Task: estimate the r2SCAN + harmonic transition-state theory result for interstitial F (F_i) diffusion in hexagonal TiB2 (titanium diboride) (space group No. 191) (in the fastest direction, within the (001) plane, under 1 bar each of HF and H2, as if the solution stayed dilute and no compound formed) (remark: not checked against measurements).
Answer: log10 of the permeability in atoms/(m s) (100 °C) -86.5, log10 of the permeability in atoms/(m s) (400 °C) -40.1 and log10 of the permeability in atoms/(m s) (800 °C) -18.5

Task: estimate the PBEsol + harmonic transition-state theory on rescaled r2SCAN geometries and vibrations result for interstitial P (P_i) diffusion in tetragonal Ti2N (dititanium nitride) (space group No. 136) (at rest P takes a site of N and pushes that atom out, in the fastest direction, along [001], under 1 bar of P2, as if the solution stayed dilute and no compound formed) (remark: not checked against measurements; the lowest interstitial has a host atom off its site, which may take a high barrier to reach; in the undisturbed crystal it would dissolve less, bind to vacancies more strongly and perhaps move faster; one saddle of the network is mostly a move of host atoms, with an assumed prefactor; a lower path may have been missed; reaching this path from the most stable site may cost more; beyond the dilute limit, so only a formal value).
Answer: log10 of the permeability in atoms/(m s) (100 °C) 15.4 and log10 of the permeability in atoms/(m s) (400 °C) 15.8

Q: What does RPBE + harmonic transition-state theory on rescaled r2SCAN geometries and vibrations give for O migration by the interstitial mechanism in MoN (space group Pnma) (at rest O takes a site of N and pushes that atom out, in the fastest direction, along [010], under 1 bar of O2, as if the solution stayed dilute and no compound formed) (remark: not checked against measurements; the defect's cell may have distorted, which slightly raises its energy; the lowest interstitial has a host atom off its site, which may take a high barrier to reach; in the undisturbed crystal it would dissolve less, bind to vacancies much more strongly and perhaps move faster; the small cell strains the saddle, raising its energy; one saddle of the network is mostly a move of host atoms, with an assumed prefactor; one hop wasn't confirmed by a DFT saddle, so a barrier may be higher; a lower path may have been missed; reaching this path from the most stable site may cost more)?
A: The log10 of the permeability in atoms/(m s) (100 °C) is -32.5, the log10 of the permeability in atoms/(m s) (400 °C) is -10.3 and the log10 of the permeability in atoms/(m s) (800 °C) is 0.1.

Task: estimate the RPBE + harmonic transition-state theory on rescaled r2SCAN geometries and vibrations result for interstitial O (O_i) diffusion in cubic ZrN (zirconium nitride) (space group No. 225) (under 1 bar each of H2O and H2, as if the solution stayed dilute and no compound formed) (remark: not checked against measurements).
Answer: log10 of the permeability in atoms/(m s) (100 °C) -36.1, log10 of the permeability in atoms/(m s) (400 °C) -10.8 and log10 of the permeability in atoms/(m s) (800 °C) 1.1

Task: estimate the PBEsol + harmonic transition-state theory on rescaled r2SCAN geometries and vibrations result for O migration by the interstitial mechanism in W2C (space group P-31m) (in the fastest direction, within the (001) plane, under 1 bar of O2, as if the solution stayed dilute and no compound formed) (remark: not checked against measurements).
Answer: log10 of the permeability in atoms/(m s) (400 °C) 13.3 and log10 of the permeability in atoms/(m s) (800 °C) 14.8

Q: What does RPBE + harmonic transition-state theory on rescaled r2SCAN geometries and vibrations give for N migration by the interstitial mechanism in NbC (space group Fm-3m) (under 1 bar of N2, as if the solution stayed dilute and no compound formed) (remark: not checked against measurements; the defect's cell may have distorted, which slightly raises its energy; the barrier differs much at the rougher settings that chose the path)?
A: The log10 of the permeability in atoms/(m s) (100 °C) is -50.6, the log10 of the permeability in atoms/(m s) (400 °C) is -20.0 and the log10 of the permeability in atoms/(m s) (800 °C) is -5.7.

Q: What does r2SCAN + harmonic transition-state theory give for interstitial P (P_i) diffusion in orthorhombic TiSi2 (titanium disilicide) (space group No. 63) (at rest P takes a site of Si and pushes that atom out, in the fastest direction, along [001], under 1 bar of P2, as if the solution stayed dilute and no compound formed) (remark: not checked against measurements; the lowest interstitial has a host atom off its site, which may take a high barrier to reach; in the undisturbed crystal it would dissolve less, bind to vacancies more strongly and perhaps move faster; one saddle of the network is mostly a move of host atoms, with an assumed prefactor; a lower path may have been missed; reaching this path from the most stable site may cost more)?
A: The log10 of the permeability in atoms/(m s) (100 °C) is -42.2, the log10 of the permeability in atoms/(m s) (400 °C) is -15.8 and the log10 of the permeability in atoms/(m s) (800 °C) is -3.5.

Task: estimate the r2SCAN+rVV10 + harmonic transition-state theory on rescaled r2SCAN geometries and vibrations result for interstitial Cl (Cl_i) diffusion in hexagonal TaN (tantalum nitride) (space group No. 187) (at rest Cl takes a site of N and pushes that atom out, in the fastest direction, along [001], under 1 bar of Cl2, as if the solution stayed dilute and no compound formed) (remark: not checked against measurements; the small cell strains the interstitial, raising its energy; the small cell strains the saddle, raising its energy; a lower path may have been missed; reaching this path from the most stable site may cost more).
Answer: log10 of the permeability in atoms/(m s) (100 °C) -160.9, log10 of the permeability in atoms/(m s) (400 °C) -81.4 and log10 of the permeability in atoms/(m s) (800 °C) -44.5

Q: What does PBEsol + harmonic transition-state theory on rescaled r2SCAN geometries and vibrations give for interstitial S (S_i) diffusion in cubic PtAl2 (platinum dialuminide) (space group No. 225) (at rest S takes a site of Pt and pushes that atom out, under 1 bar each of H2S and H2, as if the solution stayed dilute and no compound formed) (remark: not checked against measurements; the lowest interstitial has a host atom off its site, which may take a high barrier to reach; in the undisturbed crystal it would dissolve less, bind to vacancies much more strongly and perhaps move faster; beyond the dilute limit, so only a formal value)?
A: The log10 of the permeability in atoms/(m s) (100 °C) is -8.5, the log10 of the permeability in atoms/(m s) (400 °C) is 4.3 and the log10 of the permeability in atoms/(m s) (800 °C) is 10.3.

Q: What does r2SCAN + harmonic transition-state theory give for interstitial S (S_i) diffusion in tetragonal Ru2Al3 intermetallic (space group No. 139) (in the fastest direction, within the (001) plane, under 1 bar of S2, as if the solution stayed dilute and no compound formed) (remark: not checked against measurements)?
A: The log10 of the permeability in atoms/(m s) (100 °C) is -37.9, the log10 of the permeability in atoms/(m s) (400 °C) is -13.5 and the log10 of the permeability in atoms/(m s) (800 °C) is -2.2.

Task: estimate the RPBE + harmonic transition-state theory on rescaled r2SCAN geometries and vibrations result for interstitial H (H_i) diffusion in hexagonal tantalum nitride Ta5N6 (space group No. 193) (no tunneling, in the fastest direction, along [001], under 1 bar of H2, as if the solution stayed dilute and no compound formed) (remark: not checked against measurements; the real crystal is probably full of vacancies, unlike this ideal one).
Answer: log10 of the permeability in atoms/(m s) (100 °C) -13.0, log10 of the permeability in atoms/(m s) (400 °C) 1.4 and log10 of the permeability in atoms/(m s) (800 °C) 8.1

Q: What does r2SCAN + harmonic transition-state theory give for interstitial P (P_i) diffusion in cubic TiN (titanium nitride) (space group No. 225) (at rest P takes a site of N and pushes that atom out, under 1 bar of P2, as if the solution stayed dilute and no compound formed) (remark: not checked against measurements; the small cell strains the interstitial, raising its energy; the small cell strains the saddle, raising its energy; a lower path may have been missed)?
A: The log10 of the permeability in atoms/(m s) (100 °C) is -107.6, the log10 of the permeability in atoms/(m s) (400 °C) is -51.6 and the log10 of the permeability in atoms/(m s) (800 °C) is -25.6.